1. a (111) superlattice of rock-salt SrO and BaO, 1 and 1 cation planes in turn, stress-free: HSE06 on r²SCAN+rVV10 geometries (remark: not checked against measurements) energy relative to 0.5 rock-salt SrO + 0.5 rock-salt BaO 45.6 meV per formula unit